crystal & space group & case & functional & remark & result \\
\hline
(101)-oriented α-cristobalite SiO$_2$ with surface chlorine at an areal density of 4.9 × 10¹⁴ cm⁻² & - & recoil ejection of Cl from the surface, kick along the outward normal to the Cl atom, which has 1 Cl-Si bond to the surface and is outermost, 1.63 nm² cell at 0 K, one trajectory after a recoil of 5.918 eV & r2SCAN molecular dynamics & - & magnetic moment from the spin density inside the Cl's atomic spheres at a simulation time of 9.56 fs 0.00 μ_B; magnetic moment from the spin density inside the Cl's atomic spheres at a simulation time of 21.3 fs 0.00 μ_B; magnetic moment from the spin density inside the Cl's atomic spheres at a simulation time of 36.59 fs 0.00 μ_B; magnetic moment from the spin density inside the Cl's atomic spheres at a simulation time of 54.59 fs 0.44 μ_B; magnetic moment from the spin density inside the Cl's atomic spheres at a simulation time of 84.59 fs 0.52 μ_B \\
reaction Al(Me-amd)(CH3)2* → Al(CH3)2* + Me-amd* on Ru(0001) & - & Me-amd: N,N'-dimethylacetamidinate & RPBE//rev-vdW-DF2 & a bond is so stretched that an adsorbate may be little more than its pieces & forward activation barrier from the adsorbed reactant 0.13 eV \\
2H-WSe2 & P63/mmc & Ir on W's site, with the pure elements as reservoirs & DFT-HSE06 & a hybrid suits this metal reservoir poorly; not checked against measurements & formation energy ΔE$_f$ with the Fermi level at the center of the bandgap 3.11 eV; equilibrium charge state for a mid-gap Fermi level 0.00 e; formation energy at the VBM for charge state +1 2.48 eV; formation energy at the VBM for charge state 0 3.11 eV; formation energy at the VBM for charge state -1 4.02 eV \\
(0001)-oriented α-Al$_2$O$_3$ with its surface hydroxylated to 15.3 bridging OH per nm² & - & C atom (in C3H9Al, which has no bond to the surface; bonded to 3 H and Al; one of 3 alike) of the adsorbed product of the step O-SiMe3* + Al2Me6 → O-Al2Me5* + SiMe4 (earlier: SiMe3(NMe2) binds at O-H and loses NMe2 as HNMe2), coverage 0.73 per nm² & r2SCAN ΔSCF on r2SCAN+rVV10 geometries & its lab check passed, but had no case like this; the product may have lower forms & E$_B$(C 1s) (adsorbate-free surface E$_{vac}$ = 0, calibrated to one experimental line) 287.55 eV \\
4H-SiC & P63mc & Cl on C's site next to Mg on Si's site, 4H polytype, charge -1, C1 symmetry & RPBE at r2SCAN's lattice & - & interatomic distance d_Mg–C from the defect Mg, averaged over 3 adjacent C atoms 2.023 Å \\
gaseous MoO2(SiF3)F & - & - & ωB97X-D3(BJ) & a species has a lower, rearranged form & μ$_{tot}$ 1.23 D \\
Pca2₁ Hf$_{0.5}$Zr$_{0.5}$O$_2$ with 3.12% Mg on cation sites, compensated by vacancies on 1.56% of O sites & - & (001) film at -1% biaxial strain, one quasi-random Zr16Hf15MgO63 cell, single domain, axis 1 the long one and 3 along the polarization as counted from fluorite & r2SCAN+rVV10 & - & electronic (clamped-ion) part of the piezoelectric coefficient e33 0.62 C/m²; piezoelectric tensor component e33, internal-displacement contribution -1.63 C/m²; unrelaxed-ion elastic constant C33 442 GPa \\
unsupported (111) nanosheet comprising 3 cationic layers of orthorhombic Pca21-HfO$_2$ & - & polar axis c, 1×2 cell, with 1 × (O²⁻ added on the positive face and O²⁻ taken off on the negative face) per 90 Å² cell & r2SCAN+rVV10 & not checked against measurements; the k-mesh can miss a band edge & electron affinity (EA) based on the bulk conduction band edge, on the face with positive polarisation charge 2.51 eV; E$_{ea}$ relative to the bulk conduction-band edge (negatively polarised face) 2.30 eV \\
gaseous TeEtF⁻ & - & doublet, anion of: ethylfluorotellurium & ωB97X-D3(BJ) & - & Te(center)–C(ligand) distance 2.139 Å; d(Te–F) 2.318 Å; angle between the Te–C and Te–F bonds 78 degrees \\
tetragonal barium titanate & - & B$_{\mathrm{O}}$ defect, on the 1b site with 2 Ti neighbours at a mean 2.05 Å & G₀W₀@r2SCAN + r2SCAN relaxation energies & the perfect host is probably unstable at 0 K; not converged with the cell's size; a charge may not be stable; the host's gap is unsure; not checked against measurements & charge-state transition level (2−/3−) referenced to the VBM 3.25 eV \\
fcc Cu(111) / 4 atomic planes of CsCl-type RuAl(110) / fcc Cu(111) junction & - & listed from the bottom up, matched at 18:8:18 surface cells, strained by up to 1.6%, close-packed rows parallel, the two leads aligned & PBEsol + Landauer transport & the same calculation in r2SCAN missed its lab check on sharp joins of pure metals; an idealized interface; its magnetic state is unsure & resistance-area product 1.72 fΩ m²; mean electron reflectance 65.8 %; Landauer conductance divided by cross-sectional area 0.3813 ×10¹⁵ S/m² \\
gaseous SiHFBrI⁺ & - & doublet, cation of: bromofluoroiodosilane & ωB97X-D3(BJ) & - & Hirshfeld partial charge on silicon 0.50 e; Hirshfeld partial charge on hydrogen 0.01 e; Hirshfeld partial charge on fluorine -0.13 e; Hirshfeld partial charge on bromine 0.17 e; Hirshfeld partial charge on iodine 0.45 e; Hirshfeld spin population on the Si atom 0.01 \\
the reaction CH3CO* → CH3* + CO* on Mo(321) & - & - & optB88-vdW//rev-vdW-DF2 & the same calculation in rev-vdW-DF2 missed its lab check & forward activation barrier from the adsorbed reactant 1.24 eV \\
InGaZnO$_4$ (amorphous) & - & In atom (bonded to 6 O; 3.17 Å from the defect) at an O vacancy (charge +2; the missing O was bonded to 1 In and 3 Zn; nearest metals Zn at 2.0 Å, Zn at 2.1 Å, In at 2.3 Å, Zn at 2.6 Å and In at 3.2 Å) & HSE06 on r2SCAN geometries & such values missed their lab check, which had only other elements; a learned potential made the glass & ¹¹⁵In quadrupolar coupling constant C_Q -140 MHz \\
short-circuited TiN(111)/AlN(0001)/TiN(111) capacitor with a wurtzite film and Ti-terminated electrodes & - & 12 cation planes thick, rock-salt TiN strained to fit the film, abrupt single-domain model & r2SCAN+rVV10 & not checked against measurements & minor principal strain imposed on the electrode to fit the film (positive in tension) 3.9 %; maximum in-plane principal strain applied to the electrode to match the film (positive for tension) 3.9 % \\
pentane-2,4-dionate on the Rh(211) surface & - & 1.78 nm² cell, acac: acetylacetonate & rev-vdW-DF2 & not checked against measurements; a forced packing, past saturation & adlayer formation energy per adsorbate at 4.5 nm⁻², from CH$_4$(g), H$_2$O(g) and H$_2$(g) 4.98 eV \\
amorphous 2:1:1 indium-gallium-zinc oxide & - & O atom (bonded to 2 In and 1 Ga; 3.51 Å from the defect) at an O vacancy (charge +2; the missing O was bonded to 4 In; nearest metals In at 2.1 Å, In at 2.5 Å, In at 2.6 Å, In at 2.7 Å and Zn at 3.6 Å) & LAK on r2SCAN geometries & such values missed their lab check; a learned potential made the glass & electric quadrupole coupling constant C_Q of the O-17 nucleus 3.36 MHz \\
ZrO2 & P42/nmc & Bi on Zr's site & DFT-r2SCAN & - & bismuth Bader net charge at a total defect charge of +1 2.63 e; bismuth Bader net charge at a total defect charge of -1 2.06 e \\
H interstitial in amorphous In-Ga-Zn-O (In:Ga:Zn = 1:2:1) & - & 171-atom sample no. 6 & HISS & a learned potential made the glass; not checked against measurements & position of the (+1/-1) defect level below the bottom of the conduction band (energetically most favourable site for each charge, hydride centres only at -1) -0.43 eV; +1/-1 transition level depth below the conduction band edge, from the global-minimum site of each charge state -0.21 eV \\
reaction between RuF5 and SiCl3 adsorbates giving surface-bound RuF4 and SiCl3F on the (110) face of CsCl-type RuSi terminated by both ruthenium and silicon & - & - & rev-vdW-DF2 & this method missed its lab check; only an estimate, as no saddle converged; further bonds break past the saddle & E$_a$ relative to separately adsorbed reactants 0.94 eV \\
gaseous BaI & - & name: barium monoiodide & ωB97M-V without VV10//ωB97X-D3(BJ) & - & μ$_{tot}$ 4.86 D \\
anatase TiO$_2$ (101) (bulk I41/amd, free-standing slab, 4 cation layers) & - & 2×1 cell, with 2 × (O added as a peroxide) on each face per 39 Å² cell & PBEsol on r2SCAN+rVV10 geometries & not checked against measurements & surface energy per unit area (mean of both faces, relative to the crystal and free O2 at 0 K) 1.0 J/m²; energy to add oxygen from O$_2$ to the adsorbate-free film as peroxide, per added atom (negative if downhill) 0.496 eV; absolute value of the vacuum-level discontinuity across the film 0.01 eV \\
Si (001) (2×1 phase, H-capped elsewhere) & - & band of the antisymmetric C-H stretch of CH3 bonded to Si (2 modes per cell) at the reacting site after the step SiH3CH3(g) → SiH2CH3* + H* (at the two atoms of one dimer (bare Ge and bare Ge)), 2.4 nm² cell & rev-vdW-DF2 & the product may have lower forms & harmonic vibrational frequency (intensity-weighted average) 3018 cm-1 \\
hydroxylated hexagonal La2O3(0001), with 10.0 OH per nm² & - & O atom (in ClMoO2; bonded to Mo, and to La of the surface; accepting an H bond from O) of the adsorbed product of the step O-H* + MoO2Cl2 → O-MoO2Cl* + HCl, coverage 0.83 per nm² & r2SCAN ΔSCF on r2SCAN+rVV10 geometries & its lab check passed, but had no case like this; one of several forms of this termination; the surface is metastable, as it has a lower form; the substrate's O line converged slowly; the product may have lower forms & initial-state O 1s chemical shift referenced to the substrate signal 2.02 eV \\